HSE06 gives orthorhombic GdScCu4 in Pmna (remark: doubtful: it includes the strain energy of another functional's geometry) a ΔHf of -0.16 eV/atom.

SevenNet-l3i5 (machine-learned potential) gives Cu3ZnTe4 in P-43m a ΔHf of -0.10 eV/atom.